DFT-r2SCAN run on Ti2N [P42/mnm], Ru_i diffusion finished: local magnetic moment on Ru in the most stable configuration = 0.0 Bohr magnetons, defect-induced volume change upon relaxation, lowest-energy state = 15.1 Å^3, nearest ruthenium-titanium separation in the lowest-energy state = 2.04 Å